DFT results

crystal, symmetry, case, functional, remark, result
BaGeOF4, Pbcm, valence-band holes, HSE06 + spin-orbit coupling, -, Seebeck coefficient at 600 K (doping 1e+18 per cm³) 747 μV/K; Seebeck coefficient at 600 K (doping 1e+19 per cm³) 549 μV/K; Seebeck coefficient at 600 K (doping 1e+20 per cm³) 349 μV/K; Seebeck coefficient at 600 K (doping 1e+21 per cm³) 143 μV/K
open-framework silicon (Si24), Cmcm, for T = 300 K, DFT-r2SCAN, -, cubic forces at classical thermal displacements percent of harmonic 15; four phonon percent of heat carrying phonons scattering 6; tunnelling percent of conductivity 0.00
barium strontium silicide (BaSrSi4), Pnma, -, DFT-r2SCAN, without LO-TO splitting, top optical phonon 507 cm-1
gallium chromium tin oxide (GaCrSnO6), P4_2nm, for T = 600 K, r²SCAN+U, -, lattice thermal conductivity (a) 3.3 W/(m K); lattice thermal conductivity (b) 3.3 W/(m K); lattice thermal conductivity (c) 3.4 W/(m K)
magnesium manganese titanium oxide (MgMnTi2O6), R3, for T = 600 K, r²SCAN+U, -, lattice thermal conductivity within one 100 nm grain (a) 3.6 W/(m K); lattice thermal conductivity within one 100 nm grain (b) 3.6 W/(m K); lattice thermal conductivity within one 100 nm grain (c) 3.0 W/(m K)
magnesium titanium tantalum nitride (Mg2TiTa2N6), C2/m, -, r²SCAN + spin-orbit coupling, "The undoped crystal's own electrons and holes change the coefficient by 10 μV/K or more up to 10¹⁸ per cm³ at 900 K, and the second set's often at heavier doping and lower temperature too. Those values hang on the gap, and on giving electrons and holes the same relaxation time. r2SCAN usually makes a gap too narrow. HSE06 gives these bands a gap of 1.65 eV", undoped carriers of each sign (600 K) 2.6e+15 per cm³; undoped carriers of each sign (900 K) 1.9e+17 per cm³
Cu2CdSiTe2S2, C2, -, DFT-r2SCAN, -, volume 23.2 Å³/atom
Au3AsS3, R3c, -, DFT-r2SCAN, -, mean longitudinal polar phonon 26 meV
palladium boride (Pd2B), Pnnm, -, DFT-r2SCAN, -, phonon energy below which half of the resistivity at 77 K lies 9.7 meV
SnGeO4, I4_1md, -, DFT-HSE06, -, electronic permittivity 3.94; refractive index 1.99; birefringence 0.089; reflectance below the gap 0.109; electronic polarisability 7.60 Å³ per formula unit
lithium orthoantimonate (Li3SbO4), P2/c, CB electrons, HSE06 + spin-orbit coupling, -, Seebeck coefficient at 900 K (doping 1e+18 per cm³) -566 μV/K; Seebeck coefficient at 900 K (doping 1e+19 per cm³) -369 μV/K; Seebeck coefficient at 900 K (doping 1e+20 per cm³) -183 μV/K
indium aluminum phosphide (In2AlP3), I-4m2, -, DFT-r2SCAN, -, mean longitudinal polar phonon 45 meV